First-principles data

| compound | symmetry | system | functional | remark | result |
|---|---|---|---|---|---|
| B2 AlRu | Pm-3m | - | MS2 | - | electronic DOS in a window of about ±0.2 eV centered on the Fermi energy 0.779 states/eV per atom; avg. Fermi velocity vF 5.608 10⁵ m/s |
| tetragonal LaMnMg2 | P4/mmm, #123 | on the lattice of LaMnAl2 | PBE | - | electronic DOS in a window of about ±0.2 eV centered on the Fermi energy 0.954 states/eV per atom; avg. Fermi velocity vF 3.609 10⁵ m/s; spin polarization near EF -22.82 %; max. atomic spin moment ms 2.819 μ_B |
| Mg5In | R32 | on the lattice of Mg5Au | PBEsol | doubtful | electronic DOS in a window of about ±0.2 eV centered on the Fermi energy 0.397 states/eV per atom |
| rhombohedral Li4AgInSi2 | R-3m, #166 | - | PBE | - | electronic DOS in a window of about ±0.2 eV centered on the Fermi energy 0.314 states/eV per atom |
| orthorhombic CuS2 | Pnnm, #58 | +1% uniaxial strain along [100] | PBE | - | electronic DOS in a window of about ±0.2 eV centered on the Fermi energy 0.446 states/eV per atom; E_strained − E_unstrained 0.433 meV/atom; uniaxial stress (+ tensile, − compressive) 0.948 GPa |
| GeSSe | P2/m | - | LDA | - | electronic DOS in a window of about ±0.2 eV centered on the Fermi energy 0.170 states/eV per atom |
| hexagonal Sc2Hf2Al3 | P6/mmm, #191 | - | PBEsol | - | electronic DOS in a window of about ±0.2 eV centered on the Fermi energy 0.831 states/eV per atom |
| orthorhombic HfZr2N3 | Immm, #71 | +2% biaxial strain in the (100) plane | r2SCAN | - | electronic DOS in a window of about ±0.2 eV centered on the Fermi energy 0.320 states/eV per atom; E_strained − E_unstrained 15.10 meV/atom; mean in-plane stress σ∥ (positive = tensile) 9.688 GPa |
| trigonal ZrMoN2 | P-3m1, #164 | -1% uniaxial strain along [1-100] | r2SCAN | - | electronic DOS in a window of about ±0.2 eV centered on the Fermi energy 0.301 states/eV per atom; avg. Fermi velocity vF 3.644 10⁵ m/s |
| rhombohedral WCo3Si4 | R3, #146 | - | optB88-vdW | - | electronic DOS in a window of about ±0.2 eV centered on the Fermi energy 0.734 states/eV per atom |
| monoclinic BiVSe4 | Cm, #8 | at 1 GPa | LDA | - | electronic DOS in a window of about ±0.2 eV centered on the Fermi energy 0.562 states/eV per atom; max. atomic spin moment ms 0.000 μ_B |
| NbZrTiO6 | P3m1 | - | PBE | - | electronic DOS in a window of about ±0.2 eV centered on the Fermi energy 0.464 states/eV per atom; spin polarization near EF 99.17 %; max. atomic spin moment ms 0.478 μ_B |
| orthorhombic VTi3Si4 | Pmmm, #47 | - | PBE | - | electronic DOS in a window of about ±0.2 eV centered on the Fermi energy 0.647 states/eV per atom |
| hexagonal RhCu | P-6m2, #187 | - | PBEsol | - | electronic DOS in a window of about ±0.2 eV centered on the Fermi energy 1.372 states/eV per atom; avg. Fermi velocity vF 2.765 10⁵ m/s; spin polarization near EF -11.97 %; max. atomic spin moment ms 0.260 μ_B |
| CsCl-type TiAl | - | - | PBE | - | electronic DOS in a window of about ±0.2 eV centered on the Fermi energy 1.139 states/eV per atom; avg. Fermi velocity vF 2.743 10⁵ m/s |
| rhombohedral AgGaSeTe | R3m, #160 | on the lattice of InGaSeTe | r2SCAN+D4 | - | electronic DOS in a window of about ±0.2 eV centered on the Fermi energy 0.732 states/eV per atom; avg. Fermi velocity vF 4.167 10⁵ m/s |